DFT results

[LC-ωPBE-D3(BJ)/SMD//B3LYP-D4] aqueous-phase scission of the Si-C linkage by HF in the Si(CH₃)₂(OH)-CH₃ cluster representing a low-κ SiCOH dielectric, microsolvated by 3 additional H2O, c(etchant) = 1 mol/L, dissociative path (remark: this method missed its lab check; the change with temperature is unreliable): base-10 logarithm of the per-bond Eyring rate in s⁻¹ at 80 °C and an etchant concentration of 1 mol L⁻¹ = -11.6
[r²SCAN] amorphous InGaZnO₄ quenched at 3 K/ps, In atom (bonded to 5 O; 3.61 Å from the defect) at an O vacancy holding one H (charge -1; as H on metal; the missing O was bonded to 1 In, 1 Ga and 1 Zn; nearest metals In at 1.7 Å, Ga at 1.8 Å, Zn at 2.1 Å, Zn at 2.8 Å and Ga at 3.1 Å) (remark: such values missed their lab check, which had only other elements; a learned potential made the glass; metals trap two of the electrons, and in HSE06 such forms are almost never as stable as charge +1): ¹¹⁵In NQCC (C_Q) = 418 MHz, EFG asymmetry parameter η = 0.23
[r2SCAN+rVV10//rev-vdW-DF2] the reaction Al(CH3CH(CH2)CH3)2F* → Al(CH3CH(CH2)CH3)F* + CH3CH(CH2)CH3* on Al-terminated Al3Ta(110) (remark: the same calculation in rev-vdW-DF2 missed its lab check): reaction barrier measured from the adsorbed reactant = 0.62 eV, E_TS relative to the gas-phase reactant = -1.54 eV
[ωB97M-V/SMD//B3LYP-D4] intermediate in the aqueous oxidation of the Si-H bond of Si(OSiH3)2(SiH3)-H (a cluster model of silicon's native oxide) by H2O2, 3 further explicit waters, etchant at 1 mol/L, multistep oxidation; at this point: adduct: Wiberg bond index (WBI) for the Si-H bond to the departing group = 0.85, intrinsic atomic orbital (IAO) charge on the Si center = 1.19 e, leaving-hydrogen IAO charge = -0.21 e
[r2SCAN+rVV10//rev-vdW-DF2] B adlayer on the Rh(211) surface, surface cell area 1.07 nm² (remark: the surface itself rearranges; the slab's lower magnetic state isn't used): integral formation energy per adsorbate at 3.7 nm⁻², BH₃(g)/H₂(g) references = -2.17 eV, integral formation energy per adsorbate at 9.4 nm⁻², BH₃(g)/H₂(g) references = -2.03 eV, integral formation energy per adsorbate at 10.3 nm⁻², BH₃(g)/H₂(g) references = -2.02 eV, integral formation energy per adsorbate at 16.9 nm⁻², BH₃(g)/H₂(g) references = -1.71 eV, integral formation energy per adsorbate at 20.6 nm⁻², BH₃(g)/H₂(g) references = -1.60 eV, integral formation energy per adsorbate at 22.5 nm⁻², BH₃(g)/H₂(g) references = -1.58 eV
[HSE06] (Ga2Al)≡N• dangling bond near the Si₃N₄/polar Al₀.₂₅Ga₀.₇₅N interfaces, 0.8 Å into the Al0.25Ga0.75N from interface 2, the N face, (000-1), of Al0.25Ga0.75N against Si3N4, total charge 0, reaction: N• + H2 → N-H + H (remark: one path at one site in one model; the released atom ends up bonded, not free; not checked against measurements): energy difference between final and initial states, E_f − E_i = -0.55 eV
[r2SCAN+rVV10] pristine RuAl (110) facet, Cl atom (bonded to Sn, and to Ru of the surface; Cl-Sn 2.78 Å, Cl-surface Ru 2.40 Å) of intact adsorbed SnCl4, θ = 1.00 nm⁻² (remark: partly dissociated, with a bond stretched by over 18%; at best metastable, as a reacted form is lower): vertical position with respect to the top non-H surface atom prior to adsorption = 2.5 Å
[PBEsol + Boltzmann transport with a constant mean free path] D1a Ni₄Mo, r2SCAN-optimized geometry (remark: the same calculation in r2SCAN missed its lab check): ordinary R_H (B ∥ a, B → 0, 295 K) = 0.494 ×10⁻¹⁰ m³/C, weak-field ordinary Hall constant at 295 K for a c-axis field (positive if hole-like) = 1.57 ×10⁻¹⁰ m³/C, ordinary Hall coefficient R_0 in the weak-field limit at 295 K, averaged over directions (negative for electron-like carriers) = 0.853 ×10⁻¹⁰ m³/C